First-principles data

orthorhombic K$_2$Au$_2$Se$_3$S (space group Amm2)
functional: r²SCAN+D3(BJ)
remark: doubtful: it includes the strain energy of another functional's geometry
mixing energy relative to KAuSe$_2$ and KAuS$_2$ in the P4/mbm structure: 3.627 meV atom⁻¹

K2Au2SeS3 (space group Amm2)
functional: HSE06
remark: doubtful: it includes the strain energy of another functional's geometry
mixing energy relative to KAuSe$_2$ and KAuS$_2$ in the P4/mbm structure: 4.546 meV atom⁻¹

orthorhombic KAuSeS (space group Pmc2$_1$)
functional: PBEsol+D3(BJ)
remark: doubtful: it includes the strain energy of another functional's geometry
mixing energy relative to KAuSe$_2$ and KAuS$_2$ in the P4/mbm structure: 3.310 meV atom⁻¹